First-principles data

Hf0.25Zr0.75O2:Ca (Pca2₁, 3.12% cation-site substitution, 1.56% of O sites vacant for charge balance), zero stress, single Zr24Hf7CaO63 SQS, homogeneous polarization switching via Pbcm, O ions crossing the cation planes
functional: LDA
remark: not checked against measurements
ferroelectric switching energy barrier: 139.8 meV per formula unit
energy of the polarization-reversed state with respect to the starting state, for a fixed dopant arrangement: 0.1 meV per formula unit
spontaneous polarization Ps (half the switched charge along c): 65.5 μC/cm2

HfO2:Y (Pca2₁, 6.25% cation-site substitution, 1.56% of O sites vacant for charge balance), (111) epitaxial film, +3% biaxial strain, alloy modeled by one Hf30Y2O63 SQS, polarization reversal of 32 formula units along the lowest path found without constraints
functional: r2SCAN+rVV10
remark: not checked against measurements
ferroelectric switching energy barrier: 21.0 meV per formula unit

B4 Al0.67Sc0.33N with 4.17% As occupancy of the anion site, zero stress, single Al32Sc16N46As2 SQS, lowest-energy unconstrained switching path found, 48 f.u. reversed
functional: r2SCAN+rVV10
remark: not checked against measurements
ferroelectric switching energy barrier: 63.2 meV per formula unit

polar orthorhombic (Pca21) HfO2 with Sc on 6.25% of the cation sites and compensating vacancies on 1.56% of the O sites, (111) film at -2% biaxial strain, one quasi-random Hf30Sc2O63 cell, lowest unconstrained path found for polarization reversal in 32 formula units
functional: r2SCAN+rVV10
remark: not checked against measurements
ferroelectric switching energy barrier: 33.4 meV per formula unit

GaN (wurtzite), Ca content 8.33% and Si content 8.33% of cation sites, (0001) layer under equibiaxial strain of -2%, one Ga40Ca4Si4N48 special quasi-random cell, domain-wall-free polarity inversion through the h-BN-like layered structure
functional: PBEsol
remark: not checked against measurements
ferroelectric switching energy barrier: 595.8 meV per formula unit
energy of the polarization-reversed state with respect to the starting state, for a fixed dopant arrangement: -0.2 meV per formula unit
spontaneous polarization Ps (half the switched charge along c): 140.2 μC/cm2

Hf-substituted wurtzite Al0.75Sc0.25N (cation-site fraction 6.25%) with compensating cation vacancies (cation-site fraction 2.08%), (0001) epitaxial film, 0% biaxial strain, alloy modeled by one Al32Sc12Hf3N48 SQS, polarization reversal of 48 formula units along the lowest path found without constraints
functional: r²SCAN
remark: not checked against measurements
ferroelectric switching energy barrier: 56.4 meV per formula unit

AlN (wurtzite), Mg content 8.33% and Hf content 8.33% of cation sites, (0001) layer under equibiaxial strain of -2%, one Al40Mg4Hf4N48 special quasi-random cell, domain-wall-free polarity inversion through the h-BN-like layered structure
functional: HSE06 on r2SCAN+rVV10 geometries
remark: not checked against measurements
ferroelectric switching energy barrier: 473.0 meV per formula unit

polar o-ZrO2 with 6.25% of the cations replaced by Sn, (111) film with εxx = εyy = +2% in the film plane, one Zr30Sn2O64 SQS supercell, homogeneous reversal via space group Pbcm, O atoms traversing the cation planes
functional: r2SCAN+rVV10
remark: not checked against measurements
ferroelectric switching energy barrier: 156.9 meV per formula unit
energy of the polarization-reversed state with respect to the starting state, for a fixed dopant arrangement: 5.8 meV per formula unit
spontaneous polarization Ps (half the switched charge along c): 74.2 μC/cm2
out-of-plane spontaneous polarisation: 42.3 μC/cm2

wurtzite AlN with Zn on 16.7% of the cation sites and Si on 16.7% of the cation sites, (0001) film at +2% biaxial strain, one quasi-random Al32Zn8Si8N48 cell, uniform polarization reversal through the layered hexagonal structure
functional: HSE06 on r2SCAN+rVV10 geometries
remark: not checked against measurements
ferroelectric switching energy barrier: 384.0 meV per formula unit

AlN (wurtzite), Be content 12.5% and Zr content 12.5% of cation sites, zero stress, single Al36Be6Zr6N48 SQS, lowest-energy unconstrained switching path found, 48 f.u. reversed
functional: LDA
remark: not checked against measurements
ferroelectric switching energy barrier: 58.3 meV per formula unit

polar orthorhombic (Pca21) Hf0.25Zr0.75O2 with Sc on 12.5% of the cation sites and compensating vacancies on 3.12% of the O sites, stress-free, one quasi-random Zr21Hf7Sc4O62 cell, uniform polarization reversal through the tetragonal structure
functional: HSE06 on r2SCAN+rVV10 geometries
remark: not checked against measurements; probably an upper bound
ferroelectric switching energy barrier: 15.1 meV per formula unit

polar o-HfO2 with 12.5% of the cations replaced by Ce, (111) film with εxx = εyy = -2% in the film plane, one Hf28Ce4O64 SQS supercell, all polar units switched together via the tetragonal phase
functional: LDA
remark: not checked against measurements; the tetragonal structure is distorted
ferroelectric switching energy barrier: 46.7 meV per formula unit
energy of the polarization-reversed state with respect to the starting state, for a fixed dopant arrangement: 12.4 meV per formula unit
spontaneous polarization Ps (half the switched charge along c): 53.8 μC/cm2

polar Pca2₁ HfO2 with cation-site fractions of 6.25% Al and 6.25% Ta, (001) film with εxx = εyy = -2% in the film plane, one Hf28Al2Ta2O64 SQS supercell, all polar units switched together via the tetragonal phase
functional: LDA
remark: not checked against measurements
ferroelectric switching energy barrier: 84.6 meV per formula unit
energy of the polarization-reversed state with respect to the starting state, for a fixed dopant arrangement: 1.7 meV per formula unit
spontaneous polarization Ps (half the switched charge along c): 59.2 μC/cm2

Pca2₁ HfO2 with 12.5% Gd on cation sites and 6.25% F on anion sites, unstressed, a single quasi-random Hf28Gd4O60F4 supercell, uniform P reversal in which polar and spacer layers trade places
functional: r2SCAN+rVV10
remark: not checked against measurements; another path to the same state is lower
ferroelectric switching energy barrier: 114.1 meV per formula unit

polar o-Hf0.25Zr0.75O2 with 6.25% of the cations replaced by Si, unstressed, a single quasi-random Zr23Hf7Si2O64 supercell, uniform P reversal in which polar and spacer layers trade places
functional: r²SCAN
remark: not checked against measurements; a more distorted form of the stress-free polar phase is lower
ferroelectric switching energy barrier: 13.8 meV per formula unit
energy of the polarization-reversed state with respect to the starting state, for a fixed dopant arrangement: -6.5 meV per formula unit
spontaneous polarization Ps (half the switched charge along c): 36.9 μC/cm2

polar Pca2₁ Hf0.5Zr0.5O2 with cation-site fractions of 6.25% Sr and 12.5% Nb, unstressed, a single quasi-random Hf13Zr13Nb4Sr2O64 supercell, uniform P reversal in which polar and spacer layers trade places
functional: r2SCAN+rVV10
remark: not checked against measurements; another path to the same state is lower
ferroelectric switching energy barrier: 62.7 meV per formula unit

GaN (wurtzite), Sr content 12.5% and Ge content 12.5% of cation sites, zero stress, single Ga36Sr6Ge6N48 SQS, lowest-energy unconstrained switching path found, 48 f.u. reversed
functional: r2SCAN+rVV10
remark: not checked against measurements
ferroelectric switching energy barrier: 93.6 meV per formula unit

polar orthorhombic (Pca21) ZrO2 with Ho on 6.25% of the cation sites and compensating vacancies on 1.56% of the O sites, stress-free, one quasi-random Zr30Ho2O63 cell, uniform polarization reversal with oxygen crossing the cation planes, through Pbcm
functional: r²SCAN
remark: not checked against measurements
ferroelectric switching energy barrier: 144.1 meV per formula unit
energy of the polarization-reversed state with respect to the starting state, for a fixed dopant arrangement: 2.6 meV per formula unit
spontaneous polarization Ps (half the switched charge along c): 67.7 μC/cm2

polar Pca2₁ ZrO2 with cation-site fractions of 3.12% Sc and 3.12% V, unstressed, a single quasi-random Zr30ScVO64 supercell, uniform P reversal in which polar and spacer layers trade places
functional: LDA
remark: not checked against measurements
ferroelectric switching energy barrier: 27.8 meV per formula unit
energy of the polarization-reversed state with respect to the starting state, for a fixed dopant arrangement: -0.8 meV per formula unit
spontaneous polarization Ps (half the switched charge along c): 52.9 μC/cm2

polar o-Hf0.5Zr0.5O2 with 12.5% of the cations replaced by Ti, (001) epitaxial film, -2% biaxial strain, alloy modeled by one Hf14Zr14Ti4O64 SQS, polarization reversal of 32 formula units along the lowest path found without constraints
functional: r²SCAN
remark: not checked against measurements; the path passes a structure below both polar states
ferroelectric switching energy barrier: 23.4 meV per formula unit

polar Pca2₁ ZrO2 with cation-site fractions of 6.25% La and 6.25% Ta, (001) film with εxx = εyy = 0% in the film plane, one Zr28La2Ta2O64 SQS supercell, homogeneous reversal via space group Pbcm, O atoms traversing the cation planes
functional: PBEsol
remark: not checked against measurements
ferroelectric switching energy barrier: 128.0 meV per formula unit
energy of the polarization-reversed state with respect to the starting state, for a fixed dopant arrangement: -0.7 meV per formula unit
spontaneous polarization Ps (half the switched charge along c): 67.8 μC/cm2

polar Pca2₁ Hf0.5Zr0.5O2 with cation-site fractions of 6.25% Y and 6.25% Ta, (001) film with εxx = εyy = -2% in the film plane, one Hf14Zr14Y2Ta2O64 SQS supercell, all polar units switched together via the tetragonal phase
functional: r²SCAN
remark: not checked against measurements
ferroelectric switching energy barrier: 53.8 meV per formula unit
energy of the polarization-reversed state with respect to the starting state, for a fixed dopant arrangement: -4.6 meV per formula unit
spontaneous polarization Ps (half the switched charge along c): 57.6 μC/cm2

polar orthorhombic (Pca21) Hf0.5Zr0.5O2 with Al on 6.25% of the cation sites and compensating vacancies on 1.56% of the O sites, (001) film at +1% biaxial strain, one quasi-random Hf15Zr15Al2O63 cell, uniform polarization reversal with oxygen crossing the cation planes, through Pbcm
functional: r²SCAN
remark: not checked against measurements
ferroelectric switching energy barrier: 174.0 meV per formula unit
energy of the polarization-reversed state with respect to the starting state, for a fixed dopant arrangement: 10.6 meV per formula unit
spontaneous polarization Ps (half the switched charge along c): 76.1 μC/cm2

polar orthorhombic ZrO2 (S.G. 29, Pca21), 3.12% O site vacancies, uncompensated, (001) film at -2% biaxial strain, Zr32O62 cell, lowest unconstrained path found for polarization reversal in 32 formula units
functional: HSE06 on r2SCAN+rVV10 geometries
remark: not checked against measurements; the path passes a structure below both polar states; a path that begins at a vacancy wasn't tried
ferroelectric switching energy barrier: 33.3 meV per formula unit

wurtzite GaN with Zn on 16.7% of the cation sites and Hf on 16.7% of the cation sites, (0001) film at 0% biaxial strain, one quasi-random Ga32Zn8Hf8N48 cell, lowest unconstrained path found for polarization reversal in 48 formula units
functional: HSE06 on r2SCAN+rVV10 geometries
remark: not checked against measurements
ferroelectric switching energy barrier: 88.3 meV per formula unit

polar orthorhombic (Pca21) HfO2 with La on 12.5% of the cation sites and compensating vacancies on 3.12% of the O sites, with the dopants filling adjacent cation planes in turn, normal to the polar phase's a axis, stress-free, Hf28La4O62 cell, lowest unconstrained path found for polarization reversal in 32 formula units
functional: PBEsol
remark: not checked against measurements
ferroelectric switching energy barrier: 52.7 meV per formula unit

polar orthorhombic (Pca21) HfO2 with Gd on 12.5% of the cation sites and compensating vacancies on 3.12% of the O sites, (001) film at 0% biaxial strain, one quasi-random Hf28Gd4O62 cell, uniform polarization reversal with oxygen crossing the cation planes, through Pbcm
functional: PBEsol
remark: not checked against measurements
ferroelectric switching energy barrier: 176.0 meV per formula unit
energy of the polarization-reversed state with respect to the starting state, for a fixed dopant arrangement: 24.6 meV per formula unit
spontaneous polarization Ps (half the switched charge along c): 69.3 μC/cm2

wurtzite AlN with Mg on 16.7% of the cation sites and Si on 16.7% of the cation sites, (0001) film at +3% biaxial strain, one quasi-random Al32Mg8Si8N48 cell, lowest unconstrained path found for polarization reversal in 48 formula units
functional: LDA
remark: not checked against measurements
ferroelectric switching energy barrier: 72.8 meV per formula unit

Hf0.5Zr0.5O2:Pr (Pca2₁, 6.25% cation-site substitution, 1.56% of O sites vacant for charge balance), zero stress, single Hf15Zr15Pr2O63 SQS, lowest-energy unconstrained switching path found, 32 f.u. reversed
functional: r2SCAN+rVV10
remark: not checked against measurements
ferroelectric switching energy barrier: 41.3 meV per formula unit

ZrO2:In (Pca2₁, 6.25% cation-site substitution, 1.56% of O sites vacant for charge balance), (111)-oriented film at 0% epitaxial strain, biaxial, one Zr30In2O63 special quasirandom structure, uniform switching in which polar layers become spacers and vice versa
functional: PBEsol
remark: not checked against measurements
ferroelectric switching energy barrier: 35.3 meV per formula unit
energy of the polarization-reversed state with respect to the starting state, for a fixed dopant arrangement: 10.7 meV per formula unit
spontaneous polarization Ps (half the switched charge along c): 50.2 μC/cm2

polar orthorhombic ZrO2 (S.G. 29, Pca21), 1.56% O site vacancies, uncompensated, (111) film at -2% biaxial strain, Zr32O63 cell, lowest unconstrained path found for polarization reversal in 32 formula units
functional: r2SCAN+rVV10
remark: not checked against measurements; a path that begins at a vacancy wasn't tried
ferroelectric switching energy barrier: 25.0 meV per formula unit

AlN (wurtzite), Be content 12.5% and Ti content 12.5% of cation sites, zero stress, single Al36Be6Ti6N48 SQS, lowest-energy unconstrained switching path found, 48 f.u. reversed
functional: PBEsol
remark: not checked against measurements
ferroelectric switching energy barrier: 66.3 meV per formula unit